| formula | symmetry | case | method | remark | result |
|---|---|---|---|---|---|
| Si(100)-(2×1), with one Cl on each dimer atom | - | etch step (*Si)2(*SiCl)Si• + BCl3(g) → (*Si)2(*SiCl)SiCl + BCl2(g) (the dangling bond taking Cl from BCl3), 1.18 nm² cell | RPBE//r2SCAN+rVV10 | r2SCAN+rVV10 missed its lab check on barriers; semilocal DFT tends to lower or remove radicals' barriers | barrier height measured from the adsorbed state 1.19 eV; TS energy relative to separated reactants 1.32 eV; energy barrier of the back reaction from the adsorbed products 0.12 eV; overall barrier height with desorption, max(E$_{j}$ − E$_{i}$) for state j after state i 1.32 eV |
| gas-phase reaction AlMe2(NEt2) → AlMe2 + NEt2 | - | - | a collision-limit estimate on CCSD(T)//PBE0-D3(BJ) | not checked against measurements | upper bound on log10(k∞/s⁻¹) at 200 °C -24.4; upper bound on log10(k∞/s⁻¹) at 300 °C -16.7; upper bound on log10(k∞/s⁻¹) at 400 °C -11.3 |
| beta-trisilicon tetranitride | - | substitutional zirconium on the silicon site, net spin moment: 1 μB for charge -1, 0 μB for charge -2 | HISS + one-dimensional multiphonon theory with HSE06 coupling | such values missed their lab check badly, and real capture can be far faster | electron trapping cross-section at 300 K, direct multiphonon mechanism, trap charge -1 before capture 2.5e-17 cm² |
| θ-CuAl$_{2}$(001), Al-terminated: cyclo[CCH$_{2}$CHCHCHCHCHCH]* → cyclo[CCHCHCHCHCHCHCH]* + H* | - | - | r2SCAN+rVV10//rev-vdW-DF2 | not checked against measurements | reaction energy with each species adsorbed separately 0.35 eV |
| am-In$_{2}$O$_{3}$ | - | In atom (neighbours O at 2.11, 2.14, 2.20, 2.20 and 2.23 Å; H at 1.90 Å; nearest metal In at 3.11 Å; 1.9 Å from the defect) at interstitial H (charge -1; as H on metal; nearest metals In at 1.9 Å, In at 2.0 Å, In at 2.8 Å, In at 2.8 Å and In at 3.3 Å) | HSE06 on r2SCAN geometries | such values missed their lab check, which had only other elements; a learned potential made the glass; usually not the lowest form at this charge | quadrupole coupling constant C_Q of ¹¹⁵In 80 MHz; EFG asymmetry parameter η 0.69 |
| gas-phase reaction CrO2Cl2 + HF → CrO2FCl + HCl | - | - | transition-state theory on PBE0-D3(BJ) | not checked against measurements; the barrier from the reactants' complex may be much higher | decadic logarithm of the rate per molecule (s⁻¹) at T = 200 °C with 100 Pa of the co-reactant -5.2; decadic logarithm of the rate per molecule (s⁻¹) at T = 300 °C with 100 Pa of the co-reactant -3.8; decadic logarithm of the rate per molecule (s⁻¹) at T = 400 °C with 100 Pa of the co-reactant -2.8 |
| Sc3RuC4 | C2/m | r2SCAN structure, axes b < c < a | LAK + Boltzmann transport with a constant relaxation time | the same calculation in r2SCAN missed its lab check on Hall coefficients for a constant mean free path; the mean Hall coefficient's sign depends on the scattering that is assumed; so anisotropic that a polycrystal's value can lie far from the mean | 295 K ordinary Hall coeff. (low field, avg. over directions, − for electrons, + for holes) 5.29 ×10⁻¹⁰ m³/C |
| gas-phase reaction SeHCl → SeH + Cl | - | - | r2SCAN-D4//PBE0-D3(BJ) | - | bond strength as the dissociation enthalpy at T = 298 K 250.0 kJ/mol |
| sinoite (disilicon dinitride oxide) | - | substitutional iron on the silicon site | DD-RSH-CAM | less sure for a partly filled d or f shell; the carriers may be the host's own; a charge may not be stable; the host's gap may be too wide; this method missed its lab check | (+2/+1) defect level above the top of the valence band 0.42 eV; (+2/+1) defect level below the bottom of the conduction band 7.69 eV |
| SiH4 adsorbed on bare monoclinic ZrO2(-111) | - | coverage 0.75 per nm², intact | RPBE-D3//r2SCAN+rVV10 | not checked against measurements; at best metastable, as a reacted form is lower in r2SCAN+rVV10 | adsorption energy E$_{ads}$ (negative = exothermic) -0.30 eV |
| C15 ZrMo$_{2}$ | - | r2SCAN lattice parameters and atomic positions | LAK | - | Fermi velocity averaged over the Fermi surface 6.46 ×10⁵ m/s |
| antipolar orthorhombic (Pbca) HfO2 with Sc on 6.25% of the cation sites and Nb on 6.25% of the cation sites | - | stress-free, one quasi-random Hf28Sc2Nb2O64 cell | DFT-PBEsol | not checked against measurements | calculated VBM–CBM gap (counting any defect levels) 3.18 eV |
| amorphous ZrF$_{4}$ (a-ZrF$_{4}$) | - | reaction Zr* + 4 F* + 3 HCl(g) → Zr vacancy + ZrFCl3(g) + 3 HF(g) at a top Zr atom (originally bonded to 6 F), cell area 1.39 nm² | RPBE//r2SCAN+rVV10 | r2SCAN+rVV10 missed its lab check on which materials etch; one site of one small amorphous model | overall ΔE per removed atom 2.06 eV |
| diamond-cubic germanium | - | vacancy–vacancy complex (V$_{Ge}$–V$_{Ge}$), at the measured lattice, charge -1, spin 1/2, about Cs symmetry, nucleus: Ge with 4 Ge at 2.45 to 2.50 Å, 4.48 Å from the atom with the most spin, mean of 2 alike | DFT-HSE06 | this charge is never the stable one; may be spin-contaminated; the isotropic part lacks core polarization | smallest-magnitude principal value of the ⁷³Ge hyperfine tensor -9.65 MHz; ⁷³Ge principal hyperfine coupling constant of intermediate magnitude -10.3 MHz; principal ⁷³Ge HFCC of greatest magnitude -16.7 MHz |
| the gas-phase dissociative ionization e⁻ + Ta(iPr)Cl4 → TaCl4⁺ + iPr + 2 e⁻ | - | - | r2SCAN-D4//ωB97X-D3(BJ) | not checked against measurements | minimum energy thermochemically required for the reaction at 0 K 8.98 eV |
| a-In–Ga–Zn–O with cation ratio In:Ga:Zn = 3:1:2 | - | O atom (bonded to 1 In, 1 Ga and 2 Zn; to 1 In, 1 Ga and 1 Zn without the defect; 3.52 Å from the defect) at interstitial H (charge +1; as a hydroxyl; nearest metals Zn at 2.4 Å, In at 2.7 Å, In at 2.7 Å, In at 2.7 Å and Ga at 3.4 Å) | HSE06 on r2SCAN geometries | such values missed their lab check; a learned potential made the glass | ¹⁷O quadrupolar coupling constant C_Q 3.11 MHz |